optB88-vdW//rev-vdW-DF2 predicts that the reaction MoOCl4* + SiI3* → MoOCl3* + SiClI3* on the Si-terminated Mo3Si(110) surface (remark: this method puts whole depositions too far uphill) has a reaction energy E_rxn, non-interacting separate adsorbates of -0.16 eV. r²SCAN on r²SCAN+rVV10 geometries gives the reaction Si-O + H2 → Si-H + H-O of one molecule with one Si-O bond in Si42C10O64 model of amorphous silicon oxycarbide containing 9 at.% carbon and no hydrogen (one bond chosen for a low TS, 1.7 Å long, coordination 3 O + 1 C at the attacked Si and 2 Si at the leaving O, angle at that O 125°) (remark: the same calculation in r2SCAN+rVV10 missed its lab check on reaction energies; the glass is a bond-switching model) an energy of reaction from the separated gas molecule and glass, negative when energetically favored of -0.31 eV.